Calculated properties

compound; system; functional; remark; segregation energy from its most stable site in bulk Rh (negative if bound) [eV]
interstitial C at the asymmetric 52.2° grain boundary (3 -4 0)/(2 -11 10) (Σ75) in fcc Rh; site ranked 128 of 141 from the most stable by a learned potential, 0.92 solute atoms per nm²; PBEsol; not checked against measurements; 0.95